Relaxed structures from a DFT study of Mn at the coincidence interface of Cu(111) with O-terminated α-Al2O3(0001)

They can include metastable forms and reference structures, such as a clean host or a free molecule. Learned potentials proposed many of the starting structures, and made any amorphous part.

A periodic cell (Al32Cu90MnO60, net moment 2.6 μB), relaxed in r2SCAN with the first 33 atoms held:
183
Lattice="8.8491 2.1896 0 -6.3208 6.5688 0 -5.0566 1.4597 24.2337" pbc="T T T"
Al -5.668 4.018 20.464
Al -1.266 5.081 20.464
Al -8.868 7.306 20.464
Al -4.425 8.388 20.479
Al -0.605 2.545 20.688
Al 3.775 3.622 20.688
Al -3.803 5.859 20.688
Al 0.632 6.928 20.709
O 2.323 3.228 21.606
O -3.418 7.313 21.606
O -5.859 8.053 21.606
O -2.062 2.115 21.668
O -4.718 2.909 21.668
O -0.275 4.017 21.669
O -2.702 4.812 21.668
O -5.242 5.409 21.669
O -1.436 9.169 21.669
O 1.787 5.976 21.751
O -7.97 6.215 21.751
O -0.77 6.404 21.751
Cu -3.16 3.279 22.769
Cu 0.541 5.309 23.058
Cu -6.769 5.469 23.058
Cu -0.724 7.817 23.058
Cu -5.756 3.238 23.263
Cu -1.898 5.547 23.263
Cu -8.148 7.62 23.263
Cu -0.692 3.242 23.363
Cu 1.855 3.245 23.362
Cu -4.363 5.435 23.363
Cu -5.639 7.639 23.362
Cu -10.747 7.728 23.363
Cu -3.169 7.71 23.362
Cu -3.208 3.251 0.845
Cu 3.073 1.04 1.017
Cu 0.575 1.106 1.044
Cu 1.892 3.23 1.033
Cu -0.698 3.257 1.033
Cu 4.391 3.267 1.044
Cu 6.874 3.269 1.039
Cu -4.464 5.421 1.034
Cu -1.938 5.404 1.037
Cu 0.606 5.435 1.119
Cu 3.142 5.459 1.054
Cu -0.692 7.618 1.115
Cu 1.848 7.651 1.117
Cu -3.259 4.659 3.047
Cu -0.732 0.334 3.102
Cu -2.002 2.511 3.051
Cu 0.544 2.514 3.078
Cu 3.079 2.478 3.073
Cu 5.6 2.495 3.104
Cu -0.724 4.683 3.099
Cu 1.83 4.674 3.11
Cu 4.353 4.679 3.067
Cu -4.529 6.871 3.068
Cu -2.003 6.856 3.09
Cu 0.548 6.875 3.136
Cu 3.074 6.87 3.104
Cu 1.757 1.739 5.109
Cu 4.295 1.733 5.127
Cu -0.773 1.757 5.124
Cu -2.036 3.926 5.115
Cu 0.498 3.935 5.139
Cu 3.041 3.909 5.131
Cu 5.564 3.922 5.13
Cu -5.826 6.121 5.12
Cu -3.299 6.104 5.106
Cu -0.759 6.118 5.135
Cu 4.294 6.095 5.119
Cu 0.507 8.318 5.147
Cu 1.776 6.111 5.153
Cu 0.443 0.985 7.149
Cu -4.605 5.336 7.125
Cu -2.049 5.359 7.145
Cu -3.34 7.553 7.13
Cu -3.331 3.149 7.167
Cu -0.813 3.178 7.177
Cu 1.71 3.172 7.167
Cu 4.264 3.174 7.19
Cu 6.785 3.179 7.202
Cu 2.996 5.322 7.185
Cu 0.472 5.364 7.195
Cu -0.795 7.562 7.163
Cu 1.717 7.553 7.173
Cu -3.333 4.591 9.127
Cu -4.671 6.763 9.126
Cu -2.1 6.815 9.15
Cu 0.411 2.386 9.216
Cu 2.934 2.442 9.18
Cu 5.467 2.423 9.247
Cu -0.812 4.59 9.245
Cu 0.364 6.774 9.248
Cu 2.893 6.754 9.159
Cu -2.103 2.43 9.259
Cu 1.669 4.595 9.283
Cu 4.244 4.643 9.312
Cu -7.156 6.778 9.251
Cu -4.619 5.151 11.006
Cu -3.444 7.476 11.031
Cu -2.141 5.374 11.117
Cu -2.124 0.961 11.194
Cu 1.547 3.067 11.243
Cu 1.6 7.403 11.179
Cu -0.871 3.118 11.277
Cu 4.092 3.118 11.267
Cu 2.903 5.222 11.322
Cu -0.977 7.607 11.33
Cu 0.349 5.311 11.455
Cu -3.264 3.24 11.707
Mn -5.788 6.775 12.537
O 0.423 1.926 12.775
O -1.986 2.193 12.812
O 2.557 3.25 12.825
O 1.726 5.969 12.788
O -7.582 6.28 12.844
O -3.852 7.187 12.813
O -1.331 9.126 12.844
O -0.259 4.088 12.875
O -2.712 4.898 12.86
O 4.175 5 12.877
O -5.098 5.2 12.881
O -0.67 6.609 12.877
Al -1.246 5.203 13.82
Al -8.762 7.335 13.83
Al -5.684 3.893 13.883
Al -4.383 8.532 13.863
Al 3.897 3.602 14.044
Al -0.63 2.688 14.089
Al -3.756 5.795 14.1
Al 0.69 6.936 14.069
O -4.832 7.034 15.011
O -7.41 7.703 15.039
O -3.468 1.75 15.058
O 0.924 2.875 15.084
O -1.64 3.796 15.076
O -4.293 4.354 15.095
O 2.816 4.791 15.084
O -6.646 5.021 15.056
O 0.141 5.494 15.074
O -2.246 6.169 15.052
O -0.307 8.142 15.052
O -3.01 8.741 15.05
Al -1.849 7.683 15.941
Al -3.135 3.289 15.961
Al 1.285 4.403 15.965
Al -6.305 6.573 15.959
Al -5.657 4.014 16.423
Al -1.247 5.122 16.405
Al -8.821 7.311 16.4
Al -4.409 8.405 16.416
O -3.241 7.324 17.242
O -2.161 2.281 17.258
O -4.5 2.942 17.273
O 2.257 3.376 17.265
O -0.084 4.057 17.27
O -2.755 4.644 17.267
O -5.332 5.563 17.263
O 1.676 5.742 17.276
O -7.667 6.234 17.263
O -0.899 6.663 17.265
O -5.919 7.923 17.256
O -1.481 9.02 17.252
Al -0.614 2.562 18.137
Al 3.808 3.646 18.139
Al -3.778 5.847 18.136
Al 0.647 6.939 18.148
Al -3.151 3.286 18.603
Al 1.278 4.377 18.613
Al -6.31 6.576 18.611
Al -1.89 7.661 18.602
O 0.755 2.87 19.436
O -4.748 6.877 19.432
O -2.937 8.861 19.43
O -3.67 1.786 19.463
O -1.599 3.583 19.463
O -4.193 4.48 19.463
O 2.83 4.7 19.463
O -6.832 5.08 19.489
O 0.237 5.571 19.489
O -2.389 6.154 19.458
O -7.375 7.756 19.458
O -0.34 7.96 19.485

A periodic cell (Al32Cu89MnO60, net moment 5.1 μB), relaxed in r2SCAN with the first 33 atoms held:
182
Lattice="8.8491 2.1896 0 -6.3208 6.5688 0 -5.0566 1.4597 24.2337" pbc="T T T"
Al -5.668 4.018 20.464
Al -1.266 5.081 20.464
Al -8.868 7.306 20.464
Al -4.425 8.388 20.479
Al -0.605 2.545 20.688
Al 3.775 3.622 20.688
Al -3.803 5.859 20.688
Al 0.632 6.928 20.709
O 2.323 3.228 21.606
O -3.418 7.313 21.606
O -5.859 8.053 21.606
O -2.062 2.115 21.668
O -4.718 2.909 21.668
O -0.275 4.017 21.669
O -2.702 4.812 21.668
O -5.242 5.409 21.669
O -1.436 9.169 21.669
O 1.787 5.976 21.751
O -7.97 6.215 21.751
O -0.77 6.404 21.751
Cu -3.16 3.279 22.769
Cu 0.541 5.309 23.058
Cu -6.769 5.469 23.058
Cu -0.724 7.817 23.058
Cu -5.756 3.238 23.263
Cu -1.898 5.547 23.263
Cu -8.148 7.62 23.263
Cu -0.692 3.242 23.363
Cu 1.855 3.245 23.362
Cu -4.363 5.435 23.363
Cu -5.639 7.639 23.362
Cu -10.747 7.728 23.363
Cu -3.169 7.71 23.362
Cu -3.156 3.269 0.867
Cu 1.94 3.251 1.047
Cu 0.631 1.122 1.052
Cu 3.131 1.052 1.052
Cu -0.647 3.274 1.059
Cu 4.444 3.284 1.057
Cu 6.929 3.284 1.066
Cu -4.414 5.438 1.056
Cu -1.89 5.425 1.061
Cu 0.653 5.452 1.137
Cu 3.194 5.476 1.064
Cu -0.641 7.637 1.136
Cu 1.898 7.666 1.137
Cu -0.624 0.363 3.142
Cu -1.895 2.546 3.103
Cu 0.648 2.546 3.108
Cu 3.184 2.517 3.104
Cu 5.706 2.533 3.145
Cu -3.159 4.696 3.098
Cu -0.629 4.721 3.146
Cu 1.93 4.71 3.138
Cu 4.459 4.717 3.099
Cu -4.43 6.901 3.107
Cu -1.902 6.89 3.138
Cu 3.173 6.9 3.144
Cu 0.643 6.909 3.179
Cu 1.916 1.786 5.15
Cu -0.608 1.806 5.181
Cu 4.454 1.79 5.179
Cu -4.406 3.958 5.19
Cu -1.888 3.985 5.197
Cu 0.643 3.988 5.181
Cu 3.194 3.967 5.174
Cu 5.726 3.982 5.193
Cu -5.671 6.154 5.182
Cu -3.157 6.154 5.174
Cu -0.627 6.176 5.208
Cu 1.914 6.154 5.206
Cu 0.668 8.366 5.208
Cu 0.676 1.018 7.207
Cu 1.895 3.236 7.195
Cu 4.474 3.248 7.245
Cu -4.396 5.391 7.249
Cu -3.118 7.632 7.198
Cu -1.832 1.048 7.276
Cu -3.133 3.23 7.274
Cu -0.619 3.248 7.261
Cu 0.622 5.436 7.26
Cu 3.164 5.402 7.265
Cu -1.882 5.453 7.271
Cu 1.938 7.588 7.264
Cu -0.577 7.651 7.256
Cu 0.633 2.37 9.248
Cu 3.133 2.581 9.229
Cu -4.256 6.851 9.239
Cu -1.869 2.459 9.335
Cu 1.775 4.639 9.297
Cu -3.074 4.683 9.33
Cu 4.393 4.72 9.324
Cu -6.824 6.778 9.319
Cu 0.675 6.884 9.348
Cu -1.8 7.029 9.291
Cu 5.739 2.584 9.367
Cu -5.625 4.641 9.363
Cu -0.657 4.679 9.353
Cu -1.086 1.197 11.393
Cu -3.496 1.927 11.413
Cu -1.726 3.693 11.404
Cu -4.209 4.371 11.425
Cu 2.845 4.808 11.373
Cu 0.355 5.464 11.403
Cu -2.381 6.11 11.363
Cu -5.08 6.953 11.422
Cu 2.061 7.42 11.418
Cu -0.458 7.854 11.384
Cu 0.869 3.11 11.45
Mn -2.841 8.679 11.641
O -3.478 7.27 12.749
O 0.411 1.587 12.809
O -2.05 2.158 12.836
O 4.842 2.644 12.81
O 2.447 3.187 12.777
O -0.289 3.979 12.822
O -2.756 4.835 12.835
O -5.186 5.444 12.83
O 1.697 5.93 12.797
O -0.768 6.519 12.799
O 0.955 8.351 12.793
O 4.141 5.048 12.851
Al -5.694 4.022 13.817
Al -1.265 5.12 13.815
Al -8.833 7.291 13.824
Al -4.464 8.379 13.852
Al -0.647 2.567 14.04
Al 0.63 6.933 14.032
Al 3.804 3.674 14.097
Al -3.8 5.817 14.055
O -3.518 1.741 15.048
O 0.896 2.846 15.034
O -1.649 3.746 15.04
O -4.319 4.363 15.049
O 2.764 4.833 15.04
O -6.693 5.029 15.037
O 0.109 5.472 15.038
O -2.268 6.135 15.028
O -4.805 7.015 15.035
O -7.468 7.655 15.038
O -0.383 8.117 15.031
O -3.05 8.746 15.022
Al -3.159 3.286 15.931
Al 1.252 4.384 15.932
Al -6.325 6.563 15.927
Al -1.895 7.665 15.926
Al -5.694 4.012 16.391
Al -1.268 5.112 16.385
Al -8.846 7.297 16.392
Al -4.426 8.394 16.402
O -2.185 2.273 17.247
O -4.526 2.941 17.246
O 2.24 3.373 17.238
O -0.104 4.044 17.247
O -2.775 4.635 17.245
O -5.351 5.553 17.247
O -3.258 7.319 17.237
O -5.94 7.916 17.237
O -1.506 9.011 17.244
O 1.649 5.732 17.258
O -7.689 6.224 17.256
O -0.92 6.651 17.253
Al -0.631 2.553 18.127
Al 3.791 3.645 18.128
Al -3.795 5.838 18.127
Al 0.629 6.931 18.139
Al -3.161 3.281 18.587
Al 1.267 4.375 18.597
Al -6.322 6.569 18.596
Al -1.901 7.658 18.595
O 0.748 2.867 19.427
O -4.758 6.873 19.427
O -2.946 8.86 19.426
O -3.678 1.784 19.457
O -1.607 3.581 19.457
O -4.199 4.476 19.457
O 2.821 4.697 19.454
O -6.838 5.075 19.485
O 0.231 5.567 19.484
O -2.397 6.149 19.453
O -7.38 7.753 19.454
O -0.349 7.957 19.484

A periodic cell (Al32Cu89MnO60, net moment 3.2 μB), relaxed in r2SCAN with the first 33 atoms held:
182
Lattice="8.8491 2.1896 0 -6.3208 6.5688 0 -5.0566 1.4597 24.2337" pbc="T T T"
Al -5.668 4.018 20.464
Al -1.266 5.081 20.464
Al -8.868 7.306 20.464
Al -4.425 8.388 20.479
Al -0.605 2.545 20.688
Al 3.775 3.622 20.688
Al -3.803 5.859 20.688
Al 0.632 6.928 20.709
O 2.323 3.228 21.606
O -3.418 7.313 21.606
O -5.859 8.053 21.606
O -2.062 2.115 21.668
O -4.718 2.909 21.668
O -0.275 4.017 21.669
O -2.702 4.812 21.668
O -5.242 5.409 21.669
O -1.436 9.169 21.669
O 1.787 5.976 21.751
O -7.97 6.215 21.751
O -0.77 6.404 21.751
Cu -3.16 3.279 22.769
Cu 0.541 5.309 23.058
Cu -6.769 5.469 23.058
Cu -0.724 7.817 23.058
Cu -5.756 3.238 23.263
Cu -1.898 5.547 23.263
Cu -8.148 7.62 23.263
Cu -0.692 3.242 23.363
Cu 1.855 3.245 23.362
Cu -4.363 5.435 23.363
Cu -5.639 7.639 23.362
Cu -10.747 7.728 23.363
Cu -3.169 7.71 23.362
Cu -3.153 3.27 0.866
Cu 1.942 3.251 1.047
Cu 0.634 1.123 1.052
Cu 3.133 1.053 1.051
Cu -0.646 3.275 1.058
Cu 4.446 3.285 1.056
Cu 6.93 3.286 1.064
Cu -4.413 5.439 1.055
Cu -1.889 5.425 1.062
Cu 0.655 5.453 1.136
Cu 3.195 5.477 1.063
Cu -0.638 7.638 1.137
Cu 1.9 7.665 1.137
Cu -0.621 0.363 3.139
Cu -1.89 2.548 3.101
Cu 0.652 2.547 3.107
Cu 3.189 2.517 3.103
Cu 5.711 2.534 3.145
Cu -3.156 4.698 3.098
Cu -0.623 4.722 3.145
Cu 1.935 4.712 3.136
Cu 4.464 4.72 3.096
Cu -4.425 6.902 3.106
Cu -1.898 6.891 3.137
Cu 3.177 6.9 3.144
Cu 0.648 6.908 3.18
Cu 1.924 1.788 5.147
Cu -0.602 1.805 5.176
Cu 4.462 1.792 5.178
Cu -4.401 3.959 5.194
Cu -1.882 3.989 5.19
Cu 0.652 3.989 5.181
Cu 3.204 3.971 5.17
Cu 5.734 3.986 5.189
Cu -5.665 6.153 5.178
Cu -3.149 6.157 5.175
Cu -0.621 6.178 5.209
Cu 1.922 6.153 5.208
Cu 0.673 8.365 5.208
Cu 0.688 1.015 7.197
Cu -0.612 3.246 7.245
Cu 1.912 3.243 7.192
Cu 4.489 3.257 7.238
Cu -3.107 7.635 7.198
Cu -1.824 1.048 7.271
Cu -3.12 3.236 7.271
Cu -4.388 5.396 7.25
Cu 0.633 5.439 7.261
Cu 3.174 5.402 7.275
Cu -1.872 5.453 7.273
Cu -0.572 7.65 7.26
Cu 1.944 7.587 7.264
Cu 0.658 2.375 9.212
Cu 3.158 2.598 9.21
Cu -4.241 6.863 9.245
Cu -1.857 2.453 9.336
Cu 1.786 4.649 9.322
Cu -3.066 4.69 9.33
Cu -0.647 4.655 9.338
Cu 4.411 4.736 9.339
Cu -6.808 6.787 9.309
Cu -1.79 7.015 9.302
Cu 5.75 2.572 9.352
Cu -5.623 4.646 9.361
Cu 0.677 6.891 9.36
Cu -1.06 1.194 11.388
Cu 0.769 3.088 11.416
Cu -1.786 3.692 11.407
Cu 5.368 3.996 11.4
Cu -4.222 4.351 11.406
Cu -6.792 5.271 11.406
Cu 0.265 5.479 11.395
Cu -2.453 6.141 11.377
Cu -5.027 6.962 11.443
Cu -0.476 7.891 11.42
Cu -2.791 8.579 11.436
Mn 2.756 4.699 11.617
O 0.409 1.593 12.794
O -2.048 2.158 12.824
O 4.838 2.661 12.844
O 2.421 3.241 12.762
O -0.302 3.982 12.826
O -2.765 4.822 12.829
O 4.107 5.059 12.822
O -5.201 5.427 12.826
O 1.725 5.911 12.759
O -0.755 6.513 12.816
O -3.481 7.253 12.793
O 0.965 8.331 12.817
Al -1.276 5.115 13.818
Al -8.842 7.293 13.817
Al -4.439 8.396 13.81
Al -5.695 4.055 13.863
Al -0.644 2.566 14.043
Al -3.8 5.848 14.036
Al 3.814 3.629 14.099
Al 0.608 6.94 14.054
O -3.52 1.752 15.049
O 0.901 2.848 15.022
O -1.65 3.744 15.042
O -4.316 4.374 15.045
O 2.773 4.833 15.029
O -6.706 5.027 15.046
O 0.113 5.469 15.037
O -2.267 6.13 15.034
O -4.817 7.026 15.029
O -7.473 7.656 15.035
O -0.387 8.122 15.048
O -3.057 8.742 15.033
Al -3.159 3.291 15.933
Al 1.256 4.38 15.927
Al -6.327 6.571 15.927
Al -1.9 7.661 15.932
Al -5.693 4.011 16.408
Al -1.268 5.111 16.387
Al -8.849 7.299 16.391
Al -4.431 8.391 16.385
O -2.186 2.274 17.249
O -4.526 2.941 17.248
O 2.239 3.372 17.233
O -0.103 4.043 17.245
O -2.776 4.635 17.247
O -5.352 5.556 17.247
O -3.261 7.32 17.237
O -5.941 7.918 17.236
O -1.508 9.012 17.247
O 1.647 5.731 17.257
O -7.689 6.226 17.257
O -0.921 6.649 17.256
Al -0.631 2.553 18.126
Al 3.788 3.643 18.128
Al -3.795 5.84 18.127
Al 0.628 6.933 18.14
Al -3.161 3.28 18.589
Al 1.265 4.373 18.595
Al -6.323 6.571 18.596
Al -1.902 7.658 18.596
O 0.748 2.867 19.426
O -4.759 6.873 19.427
O -2.947 8.86 19.427
O -3.679 1.784 19.458
O -1.607 3.581 19.458
O -4.199 4.476 19.456
O 2.82 4.697 19.453
O -6.838 5.075 19.484
O 0.231 5.567 19.484
O -2.397 6.15 19.454
O -7.38 7.753 19.454
O -0.35 7.957 19.484

A periodic cell (Al32Cu89MnO60, net moment 5 μB), relaxed in r2SCAN with the first 33 atoms held:
182
Lattice="8.8491 2.1896 0 -6.3208 6.5688 0 -5.0566 1.4597 24.2337" pbc="T T T"
Al -5.668 4.018 20.464
Al -1.266 5.081 20.464
Al -8.868 7.306 20.464
Al -4.425 8.388 20.479
Al -0.605 2.545 20.688
Al 3.775 3.622 20.688
Al -3.803 5.859 20.688
Al 0.632 6.928 20.709
O 2.323 3.228 21.606
O -3.418 7.313 21.606
O -5.859 8.053 21.606
O -2.062 2.115 21.668
O -4.718 2.909 21.668
O -0.275 4.017 21.669
O -2.702 4.812 21.668
O -5.242 5.409 21.669
O -1.436 9.169 21.669
O 1.787 5.976 21.751
O -7.97 6.215 21.751
O -0.77 6.404 21.751
Cu -3.16 3.279 22.769
Cu 0.541 5.309 23.058
Cu -6.769 5.469 23.058
Cu -0.724 7.817 23.058
Cu -5.756 3.238 23.263
Cu -1.898 5.547 23.263
Cu -8.148 7.62 23.263
Cu -0.692 3.242 23.363
Cu 1.855 3.245 23.362
Cu -4.363 5.435 23.363
Cu -5.639 7.639 23.362
Cu -10.747 7.728 23.363
Cu -3.169 7.71 23.362
Cu -3.171 3.283 0.866
Cu 3.115 1.067 1.048
Cu 0.616 1.135 1.05
Cu -0.662 3.288 1.055
Cu 1.927 3.266 1.052
Cu 4.429 3.297 1.058
Cu 6.914 3.298 1.062
Cu -1.905 5.439 1.063
Cu -4.428 5.451 1.057
Cu 0.639 5.466 1.137
Cu 3.179 5.489 1.065
Cu -0.655 7.65 1.137
Cu 1.883 7.678 1.136
Cu -0.656 0.388 3.138
Cu 3.156 2.543 3.107
Cu -1.927 2.575 3.095
Cu 0.618 2.573 3.105
Cu 5.677 2.559 3.145
Cu -3.19 4.726 3.099
Cu -0.657 4.748 3.143
Cu 1.903 4.738 3.141
Cu 4.429 4.744 3.1
Cu -4.459 6.929 3.104
Cu -1.931 6.918 3.139
Cu 3.142 6.927 3.145
Cu 0.614 6.934 3.181
Cu 1.873 1.826 5.148
Cu -0.655 1.845 5.169
Cu 4.413 1.829 5.182
Cu -4.453 4.001 5.191
Cu -1.936 4.03 5.185
Cu 0.601 4.027 5.179
Cu 3.154 4.006 5.178
Cu 5.681 4.023 5.191
Cu -5.716 6.194 5.18
Cu -3.202 6.2 5.177
Cu -0.667 6.213 5.212
Cu 1.871 6.189 5.213
Cu 0.622 8.402 5.209
Cu 0.614 1.073 7.194
Cu -0.691 3.308 7.231
Cu 1.841 3.289 7.197
Cu -3.173 7.694 7.207
Cu -1.892 1.096 7.267
Cu -3.19 3.292 7.264
Cu 4.418 3.301 7.25
Cu 3.113 5.45 7.273
Cu -4.455 5.454 7.252
Cu -1.941 5.511 7.267
Cu 0.569 5.482 7.275
Cu 1.878 7.631 7.264
Cu -0.636 7.692 7.265
Cu 0.51 2.468 9.2
Cu 3.056 2.672 9.241
Cu -4.343 6.959 9.234
Cu -1.949 2.507 9.321
Cu 5.675 2.61 9.34
Cu 1.719 4.715 9.322
Cu -3.15 4.766 9.325
Cu 4.372 4.79 9.323
Cu -6.893 6.828 9.303
Cu -1.883 7.078 9.318
Cu -5.688 4.701 9.356
Cu -0.734 4.748 9.362
Cu 0.598 6.933 9.383
Cu -0.995 1.298 11.373
Cu -3.472 1.829 11.391
Cu 1.056 2.978 11.389
Cu -1.818 3.707 11.396
Cu -4.287 4.27 11.4
Cu 2.921 4.567 11.356
Cu -2.529 6.111 11.368
Cu 2.009 7.476 11.407
Cu -0.492 7.954 11.426
Cu -2.827 8.562 11.432
Cu -5.029 6.874 11.464
Mn 0.33 5.408 11.639
O 0.427 1.591 12.802
O -2.007 2.169 12.835
O 2.432 3.223 12.808
O -0.281 4.005 12.757
O -2.746 4.816 12.849
O 4.157 5.047 12.824
O -5.202 5.404 12.821
O 1.694 5.928 12.793
O -0.718 6.462 12.782
O -3.458 7.221 12.804
O 0.968 8.325 12.839
O -1.448 9.197 12.801
Al -5.675 3.994 13.823
Al -8.833 7.297 13.811
Al -4.412 8.384 13.816
Al -1.291 5.095 13.857
Al 3.811 3.634 14.039
Al -3.804 5.825 14.042
Al -0.62 2.534 14.055
Al 0.651 6.953 14.095
O -3.515 1.735 15.035
O 0.906 2.841 15.025
O -1.628 3.725 15.041
O -4.305 4.36 15.044
O 2.782 4.822 15.03
O -6.673 5.016 15.05
O 0.119 5.459 15.03
O -2.258 6.122 15.041
O -4.805 7.017 15.032
O -7.463 7.64 15.042
O -0.383 8.11 15.046
O -3.039 8.739 15.032
Al -3.155 3.273 15.924
Al 1.271 4.372 15.927
Al -6.311 6.56 15.933
Al -1.896 7.661 15.934
Al -5.682 4.004 16.393
Al -1.26 5.106 16.406
Al -8.843 7.291 16.389
Al -4.42 8.387 16.385
O -2.18 2.268 17.244
O -4.519 2.934 17.245
O 2.244 3.365 17.235
O -0.095 4.037 17.247
O -2.771 4.628 17.245
O -3.254 7.315 17.238
O -5.932 7.912 17.237
O -1.5 9.007 17.249
O -5.344 5.547 17.25
O 1.654 5.726 17.254
O -7.683 6.22 17.256
O -0.912 6.646 17.258
Al -0.627 2.547 18.127
Al 3.793 3.64 18.126
Al -3.791 5.835 18.128
Al 0.637 6.928 18.141
Al -3.159 3.277 18.586
Al 1.27 4.37 18.595
Al -6.318 6.567 18.596
Al -1.898 7.657 18.598
O 0.75 2.865 19.427
O -4.755 6.871 19.428
O -2.944 8.858 19.428
O -3.676 1.782 19.457
O -1.605 3.579 19.456
O -4.196 4.473 19.457
O 2.823 4.696 19.453
O -6.836 5.073 19.485
O 0.234 5.565 19.484
O -2.395 6.147 19.454
O -7.378 7.751 19.454
O -0.347 7.955 19.485

A periodic cell (Al32Cu89MnO60, net moment 5 μB), relaxed in r2SCAN with the first 33 atoms held:
182
Lattice="8.8491 2.1896 0 -6.3208 6.5688 0 -5.0566 1.4597 24.2337" pbc="T T T"
Al -5.668 4.018 20.464
Al -1.266 5.081 20.464
Al -8.868 7.306 20.464
Al -4.425 8.388 20.479
Al -0.605 2.545 20.688
Al 3.775 3.622 20.688
Al -3.803 5.859 20.688
Al 0.632 6.928 20.709
O 2.323 3.228 21.606
O -3.418 7.313 21.606
O -5.859 8.053 21.606
O -2.062 2.115 21.668
O -4.718 2.909 21.668
O -0.275 4.017 21.669
O -2.702 4.812 21.668
O -5.242 5.409 21.669
O -1.436 9.169 21.669
O 1.787 5.976 21.751
O -7.97 6.215 21.751
O -0.77 6.404 21.751
Cu -3.16 3.279 22.769
Cu 0.541 5.309 23.058
Cu -6.769 5.469 23.058
Cu -0.724 7.817 23.058
Cu -5.756 3.238 23.263
Cu -1.898 5.547 23.263
Cu -8.148 7.62 23.263
Cu -0.692 3.242 23.363
Cu 1.855 3.245 23.362
Cu -4.363 5.435 23.363
Cu -5.639 7.639 23.362
Cu -10.747 7.728 23.363
Cu -3.169 7.71 23.362
Cu -3.153 3.286 0.867
Cu 0.635 1.14 1.047
Cu 3.133 1.07 1.052
Cu -0.646 3.29 1.057
Cu 1.943 3.269 1.051
Cu 4.446 3.301 1.056
Cu 6.93 3.301 1.064
Cu -1.889 5.443 1.065
Cu -4.412 5.456 1.058
Cu 0.655 5.469 1.136
Cu 3.196 5.494 1.061
Cu -0.639 7.654 1.136
Cu 1.901 7.682 1.137
Cu -0.621 0.396 3.138
Cu 3.19 2.55 3.106
Cu -1.892 2.58 3.099
Cu 0.652 2.578 3.105
Cu 5.71 2.565 3.144
Cu -3.156 4.732 3.101
Cu 1.937 4.745 3.136
Cu -0.624 4.753 3.143
Cu 4.463 4.752 3.096
Cu -4.427 6.936 3.106
Cu -1.899 6.925 3.141
Cu 3.178 6.934 3.145
Cu 0.647 6.941 3.177
Cu 1.922 1.836 5.15
Cu 4.461 1.84 5.184
Cu -0.603 1.853 5.175
Cu -4.4 4.011 5.193
Cu -1.883 4.036 5.191
Cu 0.653 4.035 5.175
Cu 3.204 4.016 5.175
Cu 5.732 4.033 5.188
Cu -5.666 6.205 5.183
Cu -3.153 6.209 5.178
Cu -0.62 6.223 5.204
Cu 1.923 6.202 5.203
Cu 0.671 8.412 5.206
Cu 0.683 1.087 7.207
Cu -0.611 3.312 7.241
Cu 1.909 3.3 7.199
Cu 0.633 5.5 7.249
Cu -3.111 7.704 7.207
Cu -1.827 1.107 7.267
Cu -3.123 3.3 7.268
Cu 4.494 3.318 7.251
Cu -4.391 5.465 7.257
Cu -1.878 5.522 7.265
Cu 3.18 5.463 7.265
Cu 1.941 7.645 7.26
Cu -0.574 7.707 7.261
Cu 0.633 2.466 9.245
Cu 3.165 2.699 9.23
Cu -1.858 2.527 9.314
Cu 1.788 4.735 9.281
Cu -3.064 4.768 9.324
Cu -0.646 4.757 9.32
Cu -6.806 6.844 9.298
Cu -4.25 6.957 9.252
Cu -1.807 7.099 9.308
Cu 5.768 2.641 9.378
Cu -5.626 4.715 9.351
Cu 4.435 4.812 9.352
Cu 0.669 6.957 9.359
Cu -1.016 1.265 11.354
Cu -1.698 3.782 11.359
Cu -4.239 4.405 11.377
Cu 2.812 4.726 11.378
Cu 0.362 5.477 11.399
Cu -2.43 6.168 11.386
Cu 2.044 7.452 11.422
Cu -0.505 7.881 11.41
Cu -2.913 8.574 11.436
Cu 0.915 3.106 11.483
Cu -5.038 6.934 11.453
Mn -3.546 1.896 11.634
O 0.395 1.576 12.814
O -2.065 2.133 12.799
O 4.873 2.68 12.79
O 2.441 3.216 12.817
O -0.31 3.958 12.828
O -2.76 4.808 12.813
O 4.162 5.042 12.829
O -5.199 5.418 12.823
O 1.707 5.918 12.792
O -0.765 6.503 12.795
O -3.474 7.234 12.807
O 0.952 8.334 12.809
Al -5.7 4.017 13.825
Al -1.276 5.108 13.811
Al -4.435 8.383 13.817
Al -8.814 7.257 13.859
Al -3.803 5.828 14.041
Al 0.63 6.91 14.027
Al -0.623 2.567 14.062
Al 3.769 3.634 14.097
O -3.524 1.73 15.033
O 0.905 2.836 15.041
O -1.655 3.729 15.036
O -4.318 4.357 15.036
O 2.771 4.83 15.041
O -6.697 5.02 15.04
O 0.107 5.455 15.036
O -2.267 6.116 15.032
O -4.812 7.015 15.034
O -7.468 7.654 15.042
O -0.384 8.1 15.039
O -3.044 8.729 15.038
Al -3.166 3.277 15.926
Al 1.254 4.376 15.933
Al -6.321 6.557 15.928
Al -1.897 7.647 15.933
Al -5.695 4.007 16.392
Al -1.269 5.102 16.384
Al -8.851 7.289 16.406
Al -4.428 8.384 16.391
O -2.187 2.268 17.246
O -4.527 2.934 17.242
O 2.239 3.365 17.238
O -0.105 4.037 17.247
O -2.778 4.627 17.243
O -5.351 5.546 17.248
O -3.259 7.312 17.24
O -5.941 7.91 17.239
O -1.508 9.004 17.249
O 1.648 5.726 17.257
O -7.689 6.218 17.256
O -0.92 6.642 17.255
Al -0.631 2.548 18.127
Al 3.788 3.64 18.128
Al -3.795 5.833 18.126
Al 0.629 6.925 18.14
Al -3.162 3.278 18.586
Al 1.266 4.37 18.596
Al -6.322 6.566 18.596
Al -1.903 7.654 18.597
O 0.748 2.864 19.427
O -4.758 6.87 19.428
O -2.946 8.857 19.428
O -3.678 1.782 19.456
O -1.608 3.579 19.457
O -4.199 4.473 19.456
O 2.821 4.695 19.454
O -6.838 5.073 19.485
O 0.231 5.565 19.485
O -2.397 6.146 19.454
O -7.38 7.75 19.454
O -0.35 7.954 19.484
